{"compound": "Al3Sc", "space_group": "Pm-3m", "system": "L12 structure, in compression along [110], other stresses relaxed", "method": "DFT-r2SCAN", "Al–Al distance for the most elongated neighbor pair under 0% compressive strain [Å]": 2.887, "Al–Al distance for the most elongated neighbor pair under 0.8% compressive strain [Å]": 2.890, "Al–Al distance for the most elongated neighbor pair under 2% compressive strain [Å]": 2.896, "Al–Al distance for the most elongated neighbor pair under 4% compressive strain [Å]": 2.906, "Al–Al distance for the most elongated neighbor pair under 6% compressive strain [Å]": 2.914, "Al–Al distance for the most elongated neighbor pair under 8% compressive strain [Å]": 2.921}